First-principles data

orthorhombic ordered Zr0.5Ti0.5S2 [Pmmn]
functional: SevenNet-0 (machine-learned potential)
remark: doubtful: it relaxed to a cell whose proportions differ from the given one's by over 8%
mean atomic volume: 25 Å^3/atom

Pb3Sn2S7 [I4/mmm]
functional: PET-OMat-S (machine-learned potential)
mean atomic volume: 25 Å^3/atom

orthorhombic C2HfN3Ti4 [Imm2], ε_biax = -2% in the (001) plane
functional: PBE
electronic density of states near the Fermi level (within about 0.2 eV): 0.322 states/eV per atom
total energy per atom referenced to zero strain: 15.85 meV/atom
mean in-plane normal stress in the tension-positive convention: -12.47 GPa

Sc2GaN3 [P-3m1], -2.4% uniaxial strain along [11-20], other dimensions held
functional: PET-MAD-S 1.6 (machine-learned potential)
total energy per atom referenced to zero strain: 8.931 meV/atom
σ (uniaxial, tension positive): -11.41 GPa

cubic Cu4ScY3 [Im-3m], ε_biax = +0.5% in the (111) plane
functional: r²SCAN
mean atomic volume: 20 Å^3/atom

TaNbCN [P4/mmm], -2.4% biaxial strain in the (001) plane
functional: MACE-MPA-0 (machine-learned potential)
mean atomic volume: 11 Å^3/atom

HfMoSe4, 2D form
functional: PBEsol
avg. NN distance r_NN: 2.566 angstrom
thickness between the outermost atoms: 3.407 angstrom
lattice parameter a: 3.410 angstrom
lattice constant b: 5.998 angstrom
mean Hf-site bond distance (CN = 6): 2.640 angstrom

cubic FeRu [Pm-3m]
functional: SCAN
electronic density of states near the Fermi level (within about 0.2 eV): 1.329 states/eV per atom
Fermi velocity averaged over the Fermi surface: 3.239 10⁵ m/s
spin polarisation in the vicinity of the Fermi level: 27.73 %
largest on-site spin moment: 3.066 μB